Simulation summary

## GaN, H–As complex (H_i–As_N), charge 0, spin 1/2, about Cs symmetry, nucleus: As with 4 Ga at 2.27 to 2.30 Å, part of the defect, 3.21 Å from the atom with the most spin
r²SCAN on HSE06 geometries results
remark: this charge is never the stable one; the sign means little, as η is near 1
CQ(⁷⁵As): 13.3 MHz